Formula & Space group & Case & Theory & Remark & Result \\
\hline
wurtzite gallium(III) nitride & - & Fe(Ga)-As(N) associate, charge +1, spin 2, about C3v symmetry, nucleus: Ga with 4 N at 1.92 to 1.98 Å, 2.85 Å from the atom with the most spin, mean of 3 alike & r2SCAN on HSE06 geometries & may be spin-contaminated; the isotropic part lacks core polarization; in a test radical the isotropic part was over 25% off the all-electron value & isotropic hyperfine parameter a(⁶⁹Ga) 5.58 MHz; axial hyperfine coupling constant b of ⁶⁹Ga (with A∥ = a + 2b) 0.80 MHz \\
BH2I(ads) → BH2(ads) + I(ads) on the Mo(111) surface & - & - & harmonic transition-state theory on optB88-vdW//rev-vdW-DF2 & the same calculation in rev-vdW-DF2 missed its lab check on barriers; no saddle was found on the path & base-10 logarithm of the forward reaction rate constant in s⁻¹ at 200 °C 12.9; base-10 logarithm of the forward reaction rate constant in s⁻¹ at 300 °C 13.0; base-10 logarithm of the forward reaction rate constant in s⁻¹ at 400 °C 13.1; log10 γ at 300 °C, γ = reaction probability per gas-surface collision 0.0 \\
CHCCCHCHC(a) → CCHCHC(a) + CHC(a) on oxygen-precovered rhodium (211) at 5.6 O nm⁻² & - & 1.07 nm² cell & optB88-vdW//rev-vdW-DF2 & the same calculation in rev-vdW-DF2 missed its lab check on clean surfaces' barriers; the layer rearranges into a higher form than its reference, and a lower one may exist; the search may have missed a lower arrangement of the layer & forward activation barrier from the adsorbed reactant 1.10 eV; transition-state energy relative to the separately adsorbed products 1.53 eV; change in apparent activation energy relative to the clean surface, both measured from the gas phase 1.13 eV \\
N-doped Pca2₁ ZrO2 with N substituting on 3.12% of the anion sublattice and compensating O vacancies on 1.56% of O sites & - & (111) film at -2% biaxial strain, Zr32O61N2 cell, uniform polarization reversal with oxygen crossing the cation planes, through Pbcm & HSE06 on r2SCAN+rVV10 geometries & - & calculated bandgap (at the transition state) 4.07 eV \\
α-cristobalite SiO2(101) with 4.9 single silanols per nm² & - & band of the umbrella of CH3 bonded to Si (2 modes per cell) at the reacting site after the step O-H* + SiMe3(NC4H8) → O-SiMe2(NC4H8)* + CH4, 1.6 nm² cell & rev-vdW-DF2 & not checked against measurements; the product may have lower forms & integrated IR absorption intensity per cell, polarised along the surface normal 19 km/mol \\
Ge(100)-(2×1) surface made up of H–Ge–Ge–OH dimers with all OH groups on one side of the row & - & band of the rock of CH2 bonded to C and N (mixed with the rock of CH3 bonded to C; the lower in wavenumber of 2 such; 2 modes per cell) at the reacting site after the step O-H* + Hf(NEtMe)4 → O-Hf(NEtMe)3* + HNEtMe, 1.3 nm² cell & DFT-PBEsol & not checked against measurements; the product may have lower forms & integrated IR absorption intensity per cell, polarised along the surface normal 2.1 km/mol \\
wurtzite AlN with Zn on 16.7% of the cation sites and Hf on 16.7% of the cation sites & - & (0001) film at +3% biaxial strain, one quasi-random Al32Zn8Hf8N48 cell, lowest unconstrained path found for polarization reversal in 48 formula units & DFT-r2SCAN & not checked against measurements & ferroelectric switching energy barrier 57.0 meV per formula unit \\
Si(001) channel with La-doped HfO2/SiO2 as gate dielectric & - & Si atom (bonded to 1 F at 1.60 Å, 1 O at 1.64 Å and 2 Si at 2.33 Å; bonded to the added F; 0.6 Å into the Si from the Si/SiO2 interface at the channel's upper face) at a Si dangling bond (backed by two Si and one O) with added F (charge 0; 0.1 Å into the amorphous SiO2 from the Si/SiO2 interface at the channel's upper face) in a stack & HSE06 ΔSCF & atoms' shifts narrowly missed their lab check; one small model of the interface; the frozen core made Si's shifts 12% too large in test molecules & BE(Si 2p) − mean BE(Si 2p inside defect-free Si) 1.98 eV \\
first saddle point along the path for aqueous-phase Si–N cleavage by H2PO4⁻ in a Si(OH)3–NHSi(OH)3 cluster representing silicon nitride & - & 3 further explicit waters, etchant at 1 mol/L, associative path; at this point: Si-O forms & ωB97M-V/SMD//B3LYP-D4 & - & bond order (Wiberg) of the Si–N linkage to the departing fragment 0.54; central Si atomic charge (IAO) 1.88 e; intrinsic atomic orbital (IAO) charge of the departing nitrogen -0.99 e; Wiberg index of the developing Si···O bond 0.22 \\
the gas-phase dissociative electron attachment e⁻ + GaCp3 → GaCp2⁻ (rearranged) + Cp & - & - & ωB97M-V//ωB97X-D3(BJ) & not checked against measurements & thermochemical threshold E_th(0 K) -0.26 eV \\
substitutional N on an O site with added H near the amorphous Al2O3/amorphous InGaZn4O7 interface & - & 6.4 Å into the amorphous InGaZn4O7 from interface 1 & DFT-r2SCAN & one site in one model; shallow levels aren't counted; includes a wider rearrangement of the stack; a more oxidized form may be more stable & q(E_F = E_VBM), a-InGaZn4O7 6 e \\
bixbyite indium sesquioxide & - & point defect Ru(In), charge +1, spin 1, on the In site with 6 O at a mean 2.18 Å, about Ci symmetry, nucleus: Ru with 6 O at 1.97 to 2.05 Å, part of the defect and with the most spin & DFT-HSE06 & - & N↑ − N↓ in the atom's Voronoi cell 1.628 electrons; atomic s spin population ρ_s (PAW sphere) 0.008 electrons; l = 1 component of the spin population in the atom's PAW sphere 0.006 electrons; N_d↑ − N_d↓ in the atom's PAW sphere 1.575 electrons; f-orbital spin population in the atom's PAW sphere 0.001 electrons \\
diamond cubic Si & Fd-3m & Zn on Si's site next to interstitial Cu, net spin 2 μB at charge +1 and 1 μB at charge 0 & HISS & the spin is unsure; this method missed its lab check & trap level E_t − E_v (+1/0) 0.16 eV; trap depth E_c − E_t (+1/0) 1.26 eV \\
rutile magnesium fluoride & P4_2/mnm, #136 & point defect Er(Mg) & DD-RSH-CAM & a lower state may be missing; a further charge may be stable; this method missed its lab check & maximum stable charge state 1 e; lowest stable net charge -1 e \\
Al7BN8 & Cm, #8 & point defect Co(Al), an ordered alloy, on the 4b site with 4 N neighbours at a mean 1.90 Å & DD-RSH-CAM & this method missed its lab check on levels & ZPL of the conduction-band-to-defect transition (initial charge state 0) 3.58 eV; E_rel (e⁻ capture at q = 0) 0.79 eV; mean phonon energy ħω for electron capture at q = 0 92 meV; lower bound on the Huang–Rhys factor S for electron capture in charge state 0 8.6; classical barrier for nonradiative electron capture in the 0 charge state 2.48 eV; PL band maximum ħω_max for radiative capture of a CBM electron in charge state 0 2.79 eV \\
bare Ag(111) surface & - & ordered monolayer of the carboxylic acid C13H10O2 (R-COOH → RCOO* + ½ H2, R = biphenyl-4-yl), 3.47 molecules per nm², 1 per cell & rev-vdW-DF2 & - & mean number of adsorbate–substrate bonds 3 per molecule; mean O_ads–Ag_surf bond length 2.37 Å \\
borophosphosilicate glass with three B and two P to 14 Si (modelled as Si28B6P4O75) & - & reaction P-O + HCl → P-Cl + H-O of one molecule with one P-O bond, at one 1.57 Å bond picked for a low transition state, with the attacked P bonded to 4 O, and the leaving O to 1 P and 1 Si at an angle of 151° to the bond, at the transition state & r2SCAN+rVV10 & the glass is a bond-switching model; other bonds change too; the highest of 3 saddles & Bader effective charge of the P being attacked 3.58 e; Bader effective charge of the departing O atom -1.51 e; Bader effective charge of the Cl atom originating from the molecule -0.60 e; transferred-H Bader charge 0.69 e \\
isolated Mn adatom at the A-type step (square microfacet) of Pt(111) & - & - & DFT-PBEsol & the same calculation in r2SCAN+rVV10 missed its lab check on metal adatoms & adsorption energy at the step foot, relative to the free atom (negative = bound) -5.315 eV \\
dissociation of adsorbed CH3NH to adsorbed CH3 and NH on Si-terminated HfSi(210) (lattice constants b < c < a) & - & - & rev-vdW-DF2 & not checked against measurements & energy of reaction with all species adsorbed separately -0.77 eV \\
cubic boron nitride & - & point defect Rh(B) & DD-RSH-CAM & - & luminescence band width at room temperature for capture of a hole by the defect with charge -1 0.58 eV \\
Si vacancy with added H near the interface of Si3N4 on Si(001) & - & 1.2 Å into the Si from interface 1 & DFT-HSE06 & one site in one model; includes a wider rearrangement of the stack; its rebonding leaves an atom further out short of a bond; the passivant doesn't stay bonded at the defect; its depth differs with its charge; not checked against measurements & binding energy E_b referenced to an isolated H atom, positive for a bound state, with the defect charge unchanged at 0 2.57 eV \\
Mg/Ti co-substituted wurtzite GaN with cation-site fractions of 8.33% Mg and 8.33% Ti & - & (0001) film at 0% biaxial strain, one quasi-random Ga40Mg4Ti4N48 cell, lowest unconstrained path found for polarization reversal in 48 formula units & r2SCAN+rVV10 & not checked against measurements & ferroelectric switching energy barrier 103.8 meV per formula unit \\
near-interfacial O_i defect in an a-Al2O3/a-InGa3Zn2O8 stack & - & 6.9 Å into the amorphous InGa3Zn2O8 from interface 2, bonded to 2 O at charge +2, bonded to 1 Ga + 2 In at charge -2 & DFT-HSE06 & one site in one model; includes a wider rearrangement of the stack; the defect moves or rebonds away from this site; not converged with the cell's size; its depth differs with its charge; this method missed its lab check & effective correlation energy U (negative for negative-U behavior), charge state 0 0.41 eV; effective correlation energy U (negative for negative-U behavior), charge state -1 -0.64 eV \\
pristine α-Al2O3(1-102) & - & ordered monolayer of the sulfonic acid C8H18O3S (R-SO3H → RSO3* + H*, R = octyl, H* on a surface anion), 2.74 molecules per nm², 2 per cell & rev-vdW-DF2 & - & N_gauche in the tails 0 per cell; mean number of adsorbate–substrate bonds 2 per molecule; mean O_ads–Al_surf bond length 1.90 Å \\
hafnon (hafnium orthosilicate) & - & point defect Bi(Hf), charge 0, spin 1/2, about D2d symmetry & DD-PBE0 on HSE06 geometries & - & N↑ − N↓ summed over all Bi atoms 0.27 electrons; N↑ − N↓ summed over all Hf atoms -0.01 electrons; N↑ − N↓ summed over all O atoms 0.72 electrons; N↑ − N↓ summed over all Si atoms 0.02 electrons \\
TiSi (titanium monosilicide) & Pnma, #62 & point defect Nb(Ti), rich limits set by the pure elements or spontaneous vacancies, ignoring other compounds & RPBE on r2SCAN geometries & not checked against measurements & heat of solution of bulk niobium at the Ti-rich limit 0.25 eV; heat of solution of bulk niobium at the Si-rich limit -1.23 eV \\
reconstructed clean C54-TiSi2(001) after adsorption of 5.1 I per nm² & - & removal of one surface atom as TiI(g), 1.57 nm² cell & RPBE//r2SCAN+rVV10 & not checked against measurements; a rebuilt layer, which a real surface needn't reach; an upper bound & energy of removal at the most favourable site found, using surface ligands where any are needed 5.33 eV \\
HfSSe/ZrS2 heterobilayer (HfSSe on top, ordered Se-Hf-S from the bottom) at the midpoint between the AbC AbC and AbC BcA stackings & - & sites lettered from the bottom, anions in capitals, strained to a common lattice & r2SCAN+rVV10 & not checked against measurements & ΔE_stack vs. AbC AbC 24.38 meV per unit cell; interlayer distance between facing atomic planes 3.220 Å; electrostatic potential jump from the vacuum below to the vacuum above 81.1 mV \\
gas-phase dissociative ionization e⁻ + NbF4(OiPr) → NbF3(OiPr)⁺ + F + 2 e⁻ & - & - & B2GP-PLYP-D3(BJ)//ωB97X-D3(BJ) & not checked against measurements & thermochemical threshold E_th(0 K) 12.16 eV \\
amorphous In-Ga-Zn oxide (In:Ga:Zn = 1:3:2) & - & Ga atom (bonded to 4 O at 1.80 to 1.87 Å), defect-free, quenched sample 8 & DFT-r2SCAN & such values missed their lab check; a learned potential made the glass & nuclear quadrupole coupling constant C_Q of ⁷¹Ga -14.9 MHz; electric field gradient asymmetry parameter 0.40 \\
amorphous gallium zinc oxide with an atomic Ga:Zn ratio of 1:5 & - & O atom (neighbours Zn at 1.89 Å (which has 4 O), Zn at 1.91 Å (4 O), Zn at 1.92 Å (4 O)), defect-free, quenched sample 6, 1 eV broadening, energy scale calibrated to ZnO's measured peak & r2SCAN with half a core hole & such values missed their lab check; a learned potential made the glass & O K-edge XANES onset energy at σ = 0.25 Mb 531.45 eV; absorption-weighted mean photon energy ⟨E⟩ at the O K edge from 528 to 548 eV 538.68 eV; energy position of peak 1 of 3 in the O K-edge X-ray absorption near-edge structure 535.4 eV; energy of the 2nd of 3 maxima in the oxygen K-edge X-ray absorption spectrum 536.8 eV; O K-edge absorption peak energy (3rd of 3 peaks) 544.6 eV \\
wurtzite aluminum nitride & - & N(i)-N(i) associate, charge +1, spin 1/2, about C1 symmetry, nucleus: N with 2 N at 1.34 to 1.40 Å and 2 Al at 1.81 to 2.28 Å, part of the defect and with the most spin & DD-PBE0 on HSE06 geometries & - & isotropic hyperfine parameter A_iso of ¹⁴N 21.3 MHz; ¹⁴N anisotropic hyperfine constant b (A∥ = a + 2b) 26.1 MHz; ¹⁴N nuclear quadrupole coupling constant 4.19 MHz; N↑ − N↓ in the atom's Voronoi cell 0.428 electrons \\